compound  space group  method  remark  result
tetragonal BaSrTi₂O₆(110) [perovskite (100)]/mullite-type Bi₂Al₄O₉(001) stack, coincidence cell 2  -  r2SCAN+rVV10  -  ideal work of separation (W_sep) 0.925 J m-2; shortest interfacial contact distance 2.00 angstrom; interface dipole 1.27 eV
tetragonal Ca₂ZnN₂(001)/cubic CsPbF₃(100) stack  -  r2SCAN+rVV10  -  ideal work of separation (W_sep) 1.02 J m-2; shortest interfacial contact distance 2.26 angstrom; interface dipole -1.73 eV
AlRh on amorphous SiO2  -  r2SCAN with HSE06 band edges  a learned potential made the glass; doubtful  hole barrier height 5.04 eV
cubic CoAl₂O₄(110)/tetragonal AlGaAs₂(112) [zincblende (110)] stack  -  r2SCAN+rVV10  -  ideal work of separation (W_sep) 1.51 J m-2; shortest interfacial contact distance 1.79 angstrom; interface dipole -0.343 eV
tetragonal CuMnAs(001)/half-Heusler LiAlSi(100) stack  -  r2SCAN+rVV10  this method failed a lab check: work of separation  ideal work of separation (W_sep) 2.96 J m-2
bcc W(111)/Ruddlesden-Popper Ca₃Ti₂O₇(100)  -  r2SCAN+rVV10 with HSE06 band edges  this method failed a lab check: a barrier's change between two metals on one substrate  electron barrier height 0.241 eV; hole barrier height 3.79 eV
Immm CsS(011) on Pnnm RuP2(010)  -  r2SCAN+rVV10 with HSE06 band edges  -  VBO (CsS − RuP₂) 0.668 eV; CBO (CsS − RuP₂) 2.33 eV
I-4 Ni3P(101) on P-1 Ca2V2O7(001)  -  r2SCAN+rVV10 with HSE06 band edges  this method failed a lab check: a barrier's change between two metals on one substrate  electron barrier height 0.675 eV; hole barrier height 3.84 eV
cubic TiN(100)/monoclinic Ag₂SiS₃(001) stack  -  r2SCAN+rVV10  -  shortest interfacial contact distance 2.35 angstrom; interface dipole -0.827 eV
hexagonal Mg(0001)/hexagonal WN(101̄2) stack, coincidence cell 4  -  r2SCAN+rVV10  -  shortest interfacial contact distance 2.49 angstrom; work function difference (Mg minus WN) -0.461 eV
half-Heusler YPtSb(110) deposited on cubic AlP(110)  -  r2SCAN+rVV10 with HSE06 band edges  -  VBO (YPtSb − AlP) 1.24 eV; CBO (YPtSb − AlP) -0.379 eV
hexagonal WSe₂(0001) deposited on tetragonal Ba₂TiSi₂O₈(100)  -  r2SCAN+rVV10 with HSE06 band edges  -  VBO (WSe₂ − Ba₂TiSi₂O₈) 2.73 eV; CBO (WSe₂ − Ba₂TiSi₂O₈) -1.71 eV
a-Al₀.₅Si₀.₅N₁.₁₇ in contact with GaN  -  DFT (r2SCAN)  a learned potential made the glass  gate insulator density ρ_ins 2.80 g/cm³; insulator's high-frequency relative permittivity ε∞ 3.96
Ag on AlGaAs2(110)  -  r2SCAN with HSE06 band edges  this method failed a lab check: a barrier's change between two contacts on one III–V crystal; this method failed a lab check: a barrier's change between two nitrides or other such compounds on Si or Ge  electron barrier height 0.985 eV; hole barrier height 0.754 eV
tetragonal TiGa₃(001)/tetragonal Ba₂SnO₄(001)  -  r2SCAN+rVV10 with HSE06 band edges  this method failed a lab check: a barrier's change between two metals on one substrate  electron barrier height 0.664 eV; hole barrier height 3.76 eV
bcc Nb(110)/orthorhombic SrZrO₃(001)  -  r2SCAN+rVV10 with HSE06 band edges  this method failed a lab check: a barrier's change between two metals on one substrate  electron barrier height 0.815 eV; hole barrier height 4.49 eV
cubic LaH₂(110)/cubic MgAl₂O₄(110) stack  -  r2SCAN+rVV10  -  shortest interfacial contact distance 1.74 angstrom; interface dipole -0.973 eV
cubic ScAl₃(110)/orthorhombic Ca₂SiO₄(100) stack  -  r2SCAN+rVV10  -  shortest interfacial contact distance 1.94 angstrom; interface dipole 2.40 eV
a-Hf₀.₆Nb₀.₄O₂.₂ in contact with 4H-SiC  -  r2SCAN with hybrid band edges  a learned potential made the glass; this method failed a lab check: barrier for electrons  CBO (Hf₀.₆Nb₀.₄O₂.₂ − 4H-SiC) 0.154 eV
In2Se3-tet/HfNCl bilayer  -  r2SCAN+rVV10  -  interlayer adhesion energy 11.9 meV/Å²; d_interlayer 3.45 angstrom; interface dipole 0.0655 eV
hexagonal NbSe₂(0001)/trigonal Ge₂As₂Te₅(0001) stack  -  r2SCAN+rVV10  -  shortest interfacial contact distance 3.51 angstrom; interface dipole 1.12 eV
cubic HoTl(110)/zinc-blende ZnTe(110) stack  -  r2SCAN+rVV10  this method failed a lab check: work of separation  ideal work of separation (W_sep) 1.04 J m-2
Fm-3m Ca(111) on Fm-3m CoSi2(111), fit 2  -  r2SCAN+rVV10  -  ideal work of separation (W_sep) 3.14 J m-2; shortest interfacial contact distance 2.94 angstrom; work function difference (Ca minus CoSi₂) -1.96 eV
fcc Al(100)/β-BeO₂H₂(001) stack  -  r2SCAN+rVV10  this method failed a lab check: work of separation  ideal work of separation (W_sep) 0.274 J m-2
hexagonal MoTe₂(0001)/4H SiC(0001)A stack  -  r2SCAN+rVV10  -  shortest interfacial contact distance 2.86 angstrom
h-YInO₃(101̄0) deposited on zinc-blende ZnTe(100)  -  r2SCAN+rVV10 with HSE06 band edges  -  VBO (YInO₃ − ZnTe) -2.58 eV; CBO (YInO₃ − ZnTe) -1.04 eV
TiO₂(101) (anatase type) covered by Zn(0001)  -  r2SCAN+rVV10  this method failed a lab check: a work of adhesion's change between two substrates  separation work 0.590 J m-2; metal–substrate work of adhesion Wa (not exceeding 2σ_metal) 0.588 J m-2; θc 88.9 deg
hexagonal ScB₂(0001)/palmierite-type Ba₃P₂O₈(0001) stack  -  r2SCAN+rVV10  this method failed a lab check: work of separation  ideal work of separation (W_sep) 0.448 J m-2
cubic FeGa₄  Im3̄m  DFT (r2SCAN)  -  ΔHf -0.1 eV/atom
orthorhombic SrBi₂Ta₂O₉(110) deposited on hexagonal MoS₂(0001)  -  r2SCAN+rVV10 with HSE06 band edges  -  VBO (SrBi₂Ta₂O₉ − MoS₂) -1.43 eV; CBO (SrBi₂Ta₂O₉ − MoS₂) 0.862 eV
tetragonal BaO₂(001)/tetragonal NiSi₃P₄(100) stack  -  r2SCAN+rVV10  -  ideal work of separation (W_sep) 1.14 J m-2; shortest interfacial contact distance 1.52 angstrom; interface dipole -0.159 eV
bcc K(110)/tetragonal CuAl₂(110) stack, coincidence cell 4  -  r2SCAN+rVV10  -  ideal work of separation (W_sep) 1.12 J m-2; shortest interfacial contact distance 3.63 angstrom; work function difference (K minus CuAl₂) -2.11 eV